First-principles data

crystal & space group & functional & result \\
\hline
BaB$_5$O$_7$F$_3$ & Cmc2$_1$ & DFT-r2SCAN & √⟨u²⟩ per Cartesian component for Ba at 0 K 0.037 Å; √⟨u²⟩ per Cartesian component for B at 0 K 0.054 Å; √⟨u²⟩ per Cartesian component for O at 0 K 0.059 Å; √⟨u²⟩ per Cartesian component for F at 0 K 0.070 Å \\
MgSiAsP & I212121 & DFT-r2SCAN & √⟨u²⟩ per Cartesian component for Mg at 0 K 0.060 Å; √⟨u²⟩ per Cartesian component for Si at 0 K 0.049 Å; √⟨u²⟩ per Cartesian component for As at 0 K 0.042 Å; √⟨u²⟩ per Cartesian component for P at 0 K 0.050 Å \\